* silylation channel of the gas-phase CuCl + Si2Cl6 reaction leading to Cu(SiCl3) + SiCl4: ωB97X-D3(BJ) Cu–Si internuclear separation for the new bond in the first-listed product 2.23 Å, Mayer bond order (MBO) of the newly formed Cu–Si bond in the first product 1.04, partial atomic charge (Hirshfeld) on Cu in product 1 0.30 e, Si–Cl internuclear separation for the new bond in the second-listed product 2.02 Å, Mayer bond order between the newly bonded Si and Cl atoms in the second product 1.25, Hirshfeld charge on Si in the second product 0.34 e